Computed values

compound & system & functional & remark & result \\
\hline
N-adsorbed δ-Ni2Si(100) (Ni termination, axis order b < a < c) & 1.05 nm² cell & rev-vdW-DF2 & not checked against measurements; the surface itself rearranges & mean formation energy per adsorbate (5.7 per nm², against N2(g)) 0.31 eV \\
an adlayer of atomic F on Al-terminated Al3Ti(110) & 1.4 nm² cell & RPBE//rev-vdW-DF2 & not checked against measurements; the surface itself rearranges; lies above a mixture of thinner and denser layers in rev-vdW-DF2 & mean formation energy per adsorbate (6.4 per nm², against F2(g)) -4.04 eV; mean formation energy per adsorbate (8.6 per nm², against F2(g)) -4.05 eV; mean formation energy per adsorbate (10.7 per nm², against F2(g)) -4.07 eV \\
adsorbed layer of I atoms on Si-terminated C54-TiSi2(111) & 1.36 nm² cell & RPBE//rev-vdW-DF2 & not checked against measurements; the surface itself rearranges & mean formation energy per adsorbate (6.6 per nm², against I2(g)) -0.67 eV; mean formation energy per adsorbate (7.3 per nm², against I2(g)) -0.58 eV \\
Rh(211) slab with a BH adsorbate layer & 1.07 nm² cell & RPBE//rev-vdW-DF2 & - & mean formation energy per adsorbate (0.9 per nm², against BH3(g) and H2(g)) -1.98 eV; mean formation energy per adsorbate (3.7 per nm², against BH3(g) and H2(g)) -1.89 eV; mean formation energy per adsorbate (5.6 per nm², against BH3(g) and H2(g)) -1.83 eV; mean formation energy per adsorbate (11.2 per nm², against BH3(g) and H2(g)) -1.63 eV; mean formation energy per adsorbate (16.9 per nm², against BH3(g) and H2(g)) -1.47 eV; mean formation energy per adsorbate (18.7 per nm², against BH3(g) and H2(g)) -1.40 eV \\
adlayer of CN on the Al termination of Al3Ta(110) & 1.4 nm² cell & optB88-vdW//rev-vdW-DF2 & not checked against measurements; the surface itself rearranges & mean formation energy per adsorbate (4.3 per nm², against CH4(g), NH3(g) and H2(g)) 1.92 eV; mean formation energy per adsorbate (5.7 per nm², against CH4(g), NH3(g) and H2(g)) 1.94 eV \\
N(CH3)2 on RhAl(110) with mixed Al/Rh termination & 1.01 nm² cell & rev-vdW-DF2 & not checked against measurements; the surface itself rearranges; a forced packing, past saturation & mean formation energy per adsorbate (6.9 per nm², against CH4(g), NH3(g) and H2(g)) 2.59 eV \\
atomic Br adlayer on Si-terminated Mo5Si3(110) & 1.01 nm² cell & rev-vdW-DF2 & not checked against measurements & mean formation energy per adsorbate (8.0 per nm², against Br2(g)) -1.65 eV; mean formation energy per adsorbate (9.0 per nm², against Br2(g)) -1.50 eV \\
an adlayer of atomic H on Si-terminated tetragonal WSi2(112) & 1.24 nm² cell & RPBE//rev-vdW-DF2 & not checked against measurements; the surface itself rearranges; may be far too high, as forms that rebuild the surface were set aside & mean formation energy per adsorbate (23.3 per nm², against H2(g)) 0.07 eV \\
adlayer of MoCp on Mo/Si-terminated tetragonal MoSi2(110) & 1.25 nm² cell & optB88-vdW//rev-vdW-DF2 & not checked against measurements; the surface itself rearranges & mean formation energy per adsorbate (3.2 per nm², against Mo(s), CH4(g) and H2(g)) 4.67 eV \\
Ru(10-11) slab with a CHC adsorbate layer & 0.93 nm² cell & rev-vdW-DF2 & a forced packing, past saturation & mean formation energy per adsorbate (10.8 per nm², against CH4(g) and H2(g)) 2.82 eV \\
Ir(211) slab with a SiH adsorbate layer & 1.09 nm² cell & optB88-vdW//rev-vdW-DF2 & lies above a mixture of thinner and denser layers in rev-vdW-DF2 & mean formation energy per adsorbate (12.8 per nm², against SiH4(g) and H2(g)) -1.35 eV \\
adlayer of Cp on Sc/Si-terminated ScSi(010) (axes c < a < b) & 1.6 nm² cell & r²SCAN+rVV10//rev-vdW-DF2 & not checked against measurements & mean formation energy per adsorbate (0.6 per nm², against CH4(g) and H2(g)) 4.65 eV; mean formation energy per adsorbate (1.9 per nm², against CH4(g) and H2(g)) 4.68 eV; mean formation energy per adsorbate (2.5 per nm², against CH4(g) and H2(g)) 4.69 eV; mean formation energy per adsorbate (3.1 per nm², against CH4(g) and H2(g)) 4.83 eV; mean formation energy per adsorbate (3.8 per nm², against CH4(g) and H2(g)) 5.07 eV; mean formation energy per adsorbate (4.4 per nm², against CH4(g) and H2(g)) 5.21 eV \\